[binary-encounter-Bethe (BEB) theory on Hartree-Fock orbitals with an ωB97M-V threshold] gaseous GaCl2(AsH3), name: (arsine)dichlorogallium (remark: not checked against measurements): total electron-impact ionization cross section at 70 eV = 14.1 Å², total electron-impact ionization cross section at 100 eV = 13.4 Å², total electron-impact ionization cross section at 200 eV = 10.4 Å², total electron-impact ionization cross section at 500 eV = 6.07 Å², total electron-impact ionization cross section at 1000 eV = 3.71 Å²
[binary-encounter-Bethe (BEB) theory on Hartree-Fock orbitals with an ωB97M-V threshold] gaseous MgHEt, name: ethylhydridomagnesium (remark: not checked against measurements): total electron-impact ionization cross section at 70 eV = 9.49 Å², total electron-impact ionization cross section at 100 eV = 8.88 Å², total electron-impact ionization cross section at 200 eV = 6.67 Å², total electron-impact ionization cross section at 500 eV = 3.75 Å², total electron-impact ionization cross section at 1000 eV = 2.24 Å²